## AlMn3Sc2 (R-3m), neutral Al vacancy (V_Al), simulation box of 24 atoms
PBEsol results
near-Fermi-level density of states (DOS, window half-width ≈ 0.4 eV): 1.024 states/eV per atom

## Si6C (R3m), neutral Si-on-C antisite (site 1 of 2), 42-atom cell
PBEsol results
near-Fermi-level density of states (DOS, window half-width ≈ 0.4 eV): 0.113 states/eV per atom